Computed values

vdW-DF-cx gives a Va_Sn^× center (site 2 of 2) in a sheet of SnGeSe2 (32-atom cell) (remark: doubtful) a WF of 4.79 eV.